Computed values

DFT-r2SCAN gives the (100) Cu2SiSeS2 surface (Imm2, no. 44) (remark: on (100), C next to Si, H to S) an energy of dissociatively adsorbed CH4 with adjacent fragments, using the r²SCAN functional of -0.12 eV.
DFT-r2SCAN gives the (112) D022-TiGa3 surface (remark: on (112), C next to Ga and Ti, H to Ti) an energy of dissociatively adsorbed CH4 with adjacent fragments, using the r²SCAN functional of 0.51 eV.
DFT-r2SCAN gives the (001) Cu2CdSiSe4 surface (I-42m, no. 121) (remark: on (001), C next to Cu, H to Cu and Se) an energy of dissociatively adsorbed CH4 with adjacent fragments, using the r²SCAN functional of 2.02 eV.
DFT-r2SCAN predicts that the (001) HoScRh8B8 surface (P-4m2, no. 115) (remark: on (001), nearest to Ho and Rh) has an energy of dissociatively adsorbed CH4 with adjacent fragments, using the r²SCAN functional of 0.38 eV.
DFT-r2SCAN predicts that the (001) SrCaGe surface (Pnma, no. 62) (remark: on (001), C next to Ca and Sr, H to Ge) has an energy of dissociatively adsorbed CH4 with adjacent fragments, using the r²SCAN functional of 0.04 eV.
DFT-r2SCAN predicts that the (10-14) surface of Sc2Rh3Ga (P-3m1) (remark: on (10−14), next to Rh and Sc) has an energy of dissociatively adsorbed CH4 with adjacent fragments, using the r²SCAN functional of -0.79 eV.
DFT-r2SCAN predicts that the (001) beta-cadmium diphosphide surface (remark: on (001), C next to Cd, H to P) has an energy of dissociatively adsorbed CH4 with adjacent fragments, using the r²SCAN functional of 1.14 eV.
DFT-r2SCAN gives the (0001) YAg2Zn3 surface (P6/mmm, no. 191) (remark: on the YAg2 side of (0001), next to Ag and Y) an energy of dissociatively adsorbed CH4 with adjacent fragments, using the r²SCAN functional of 0.48 eV.
DFT-r2SCAN predicts that the (10-12) YCuSn surface (P63mc, no. 186) (remark: on the Cu side of (10−12), next to Cu and Y) has an energy of dissociatively adsorbed CH4 with adjacent fragments, using the r²SCAN functional of -1.05 eV.
DFT-r2SCAN predicts that the (112) ordered CdTe0.5Se0.5 surface (P-4m2, no. 115) (remark: on (112), C next to Cd, H to Se) has an energy of dissociatively adsorbed CH4 with adjacent fragments, using the r²SCAN functional of 1.63 eV.
DFT-r2SCAN gives the (103) BaAgInSn2 surface (I-4m2, no. 119) (remark: on the In side of (103), next to Ba and Sn) an energy of dissociatively adsorbed CH4 with adjacent fragments, using the r²SCAN functional of 1.42 eV.
DFT-r2SCAN predicts that the (102) DyPd4Si3 surface (P4/mmm, no. 123) (remark: on (102), nearest to Dy and Si) has an energy of dissociatively adsorbed CH4 with adjacent fragments, using the r²SCAN functional of 0.71 eV.
DFT-r2SCAN predicts that the (131) MgPd4Ag surface (Cmmm, no. 65) (remark: on (131), nearest to Pd) has an energy of dissociatively adsorbed CH4 with adjacent fragments, using the r²SCAN functional of 0.30 eV.
DFT-r2SCAN predicts that the (111) L12 TaIr3 surface (Pm-3m, no. 221) (remark: on (111), next to Ir and Ta) has an energy of dissociatively adsorbed CH4 with adjacent fragments, using the r²SCAN functional of -0.44 eV.
DFT-r2SCAN predicts that the (001) surface of Ba2Ta5O9 (P4/mmm) (remark: on the Ba side of (001), C next to Ba and Ta, H to Ta) has an energy of dissociatively adsorbed CH4 with adjacent fragments, using the r²SCAN functional of -1.72 eV.
DFT-r2SCAN predicts that the (111) TiCo7 surface (Fm-3m, no. 225) (remark: on the TiCo3 side of (111), C next to Ti, H to Co) has an energy of dissociatively adsorbed CH4 with adjacent fragments, using the r²SCAN functional of -0.29 eV.